We ran TASK on vacancy-ordered double perovskite Rb₂SeBr₆ (2 GPa) and found that its calculated smallest direct gap is 2.645 eV.
We ran r²SCAN on ZnHfN₂ (No. 141) and found that its calculated smallest direct gap is 2.245 eV.